Simulation summary

## Co$_{2}$S (cobalt sulfide) (space group No. 63), pressurized to 2 GPa
r2SCAN+D3(BJ) results
lattice constant a: 3.348 Å
lattice constant b: 13.39 Å
lattice constant c: 3.509 Å
density: 6.330 g/cm³
mean distance to the nearest neighbour: 2.142 Å
shortest distance from S to its first shell of neighbours: 2.136 Å

## ordered Zr$_{0.75}$Ti$_{0.25}$Se$_{2}$ (space group No. 65), uniaxial strain ∥ [010]: +1.5%
HSE results
lattice constant a: 8.995 Å
lattice constant b: 9.167 Å
lattice constant c: 7.497 Å
density: 5.122 g/cm³
mean distance to the nearest neighbour: 2.570 Å
shortest distance from Ti to its first shell of neighbours: 2.490 Å

## V$_{2}$CSb (space group No. 194), under biaxial strain of +4.5% in the (0001) plane
r²SCAN results
lattice constant a: 3.320 Å
lattice constant c: 11.94 Å
density: 6.865 g/cm³
mean distance to the nearest neighbour: 2.297 Å
shortest distance from V to its first shell of neighbours: 2.121 Å
longest distance from V to its first shell of neighbours: 2.121 Å

## Mn-Rh-Ni compound MnRh$_{2}$Ni$_{6}$ (space group No. 12)
GGA-PBEsol results
lattice constant a: 10.73 Å
lattice constant b: 3.530 Å
lattice constant c: 5.656 Å
density: 10.02 g/cm³
mean distance to the nearest neighbour: 2.471 Å
β of the conventional cell: 108.6 °